Simulation summary

| Compound | Symmetry | Case | Method | Result |
|---|---|---|---|---|
| Sc2PdCu | Fm-3m, no. 225 | neutral missing Pd atom, 32-atom supercell | MS-PBEl | density of states within about 0.4 eV of the Fermi energy 0.698 states/eV per atom |
| Ca3GaO | Pm-3m, no. 221 | Pb replacing Ga, 1 of 7 replaced | r2SCAN+SOC | density of states within about 0.4 eV of the Fermi energy 0.497 states/eV per atom |
| WCo3Ni4 | I4/mmm, no. 139 | - | vdW-DF2 | density of states within about 0.4 eV of the Fermi energy 1.107 states/eV per atom; spin polarization near EF -37.13 %; largest local spin magnetic moment μ_spin 1.717 Bohr magnetons |
| Hf2MnPd9 | P4/mmm, no. 123 | neutral missing Pd atom (site 3 of 4), 24-atom supercell | r2SCAN | density of states within about 0.4 eV of the Fermi energy 0.381 states/eV per atom; spin polarization near EF 3.33 %; total magnetic moment per cell 9.014 Bohr magnetons; largest local spin magnetic moment μ_spin 4.385 Bohr magnetons |
| La8Si7Ge | Cm, no. 8 | - | PBEsol | density of states within about 0.4 eV of the Fermi energy 0.815 states/eV per atom; mixing energy relative to LaGe and LaSi in the Cmcm structure 2.353 meV atom⁻¹ |
| InGaSb2 | C222 | neutral Ga vacancy (site 1 of 2), 36-atom cell | WC | density of states within about 0.4 eV of the Fermi energy 0.436 states/eV per atom |
| trigonal BaSi2 | P-3m1 | Ta substituting for Ba, 1 in 9 | vdW-DF2 | density of states within about 0.4 eV of the Fermi energy 0.365 states/eV per atom |
| Pd12Ag3Ge | P4/mmm, no. 123 | neutral Ge-on-Pd antisite (site 2 of 5), 32-atom supercell | PBEsol | density of states within about 0.4 eV of the Fermi energy 0.794 states/eV per atom |
| TaNbW6 | Cmmm, no. 65 | - | PBEsol | density of states within about 0.4 eV of the Fermi energy 0.417 states/eV per atom |
| IrNiCu2Al4 | Cmm2, no. 35 | - | LDA | density of states within about 0.4 eV of the Fermi energy 0.282 states/eV per atom |
| MgCu9Sn2 | R-3m, no. 166 | Zn replacing Cu (site 1 of 3), 3.7% Zn doping | HSE06 | density of states within about 0.4 eV of the Fermi energy 0.266 states/eV per atom |
| Mo2GaC MAX phase | P63/mmc | - | r2SCAN | density of states within about 0.4 eV of the Fermi energy 0.549 states/eV per atom |
| bct Pa | - | Y at a substitutional site, 1 of 32 replaced | r2SCAN | density of states within about 0.4 eV of the Fermi energy 2.035 states/eV per atom |
| MgRuNiAl | F-43m, no. 216 | - | HSE06 | density of states within about 0.4 eV of the Fermi energy 0.296 states/eV per atom |
| FeCo4Ni8 | C2/m, no. 12 | - | BEEF-vdW | density of states within about 0.4 eV of the Fermi energy 1.101 states/eV per atom; spin polarization near EF -67.82 %; largest local spin magnetic moment μ_spin 2.654 Bohr magnetons |
| Sr2Ir3AgSn4 | P-4m2 | neutral Sn vacancy (site 2 of 3), 30-atom cell | r2SCAN | density of states within about 0.4 eV of the Fermi energy 0.586 states/eV per atom |